Q: What does transition-state theory on optB88-vdW//r2SCAN+rVV10 give for (cyclopentadienyl)tris(dimethylamido)hafnium adsorbed on a full inhibitor layer of acetic acid (bound by AcOH + OH* → C2H3O2* + H2O; 3.4 per nm²) on amorphous SiO2 with 4.1 OH per nm² (1.45 nm² cell) (remark: not checked against measurements; one patch of a glass that a learned potential made; the slab has a lower form; with estimated vibrations)?
A: The Arrhenius activation energy of molecular desorption at 250 °C is 0.91 eV, the log10(k_des/s⁻¹) for molecular desorption at 150 °C is 8.2, the log10(k_des/s⁻¹) for molecular desorption at 250 °C is 10.3 and the log10(k_des/s⁻¹) for molecular desorption at 350 °C is 11.7.